First-principles data

## trigonal Sn₃PtS₆Se₂ [P3m1]
rVV10 results
E_form: -0.43 eV atom⁻¹

## hexagonal YRuP [P6̄2m]
r²SCAN+SOC results
E_form: -1.20 eV atom⁻¹